Computed values

Task: estimate the rev-vdW-DF2 result for Si$_2$H$_6$ on CsCl-type RuSi(110) terminated by both Ru and Si (remark: an adsorbate has partly split).
Answer: ΔE$_{ZPE}$,ads 0.03 eV, net Bader charge of the adsorbate 0.30 e, work function shift on adsorption at 1 adsorbate per 0.97 nm² -0.17 eV and wavenumber of the stiffest harmonic adsorbate mode 2116 cm-1

Q: What does rev-vdW-DF2 give for Rh(acac)(CO)2 adsorbed on Al/Rh-terminated RhAl(110) (acac: acetylacetonate)?
A: The ΔE$_{ZPE}$,ads is -0.06 eV, the net Bader charge of the adsorbate is -1.33 e, the work function shift on adsorption at 1 adsorbate per 1.77 nm² is -0.29 eV and the wavenumber of the stiffest harmonic adsorbate mode is 3052 cm-1.

Q: What does rev-vdW-DF2 give for C$_2$H$_2$ adsorbed on Si-terminated t-WSi$_2$(112)?
A: The ΔE$_{ZPE}$,ads is 0.1 eV, the net Bader charge of the adsorbate is -1.74 e, the work function shift on adsorption at 1 adsorbate per 1.24 nm² is -0.22 eV and the wavenumber of the stiffest harmonic adsorbate mode is 3023 cm-1.

Task: estimate the rev-vdW-DF2 result for NbI$_3$ adsorbate on NbSi$_2$(10$\bar{1}$2), Si-terminated (remark: the surface itself rearranges).
Answer: ΔE$_{ZPE}$,ads 0.03 eV, net Bader charge of the adsorbate -0.19 e, work function shift on adsorption at 1 adsorbate per 1.53 nm² 0.07 eV and wavenumber of the stiffest harmonic adsorbate mode 224 cm-1